Q: What does r2SCAN+rVV10 give for Tl3BiSn2Te6 in C2/m?
A: The E_f is -0.30 eV/atom.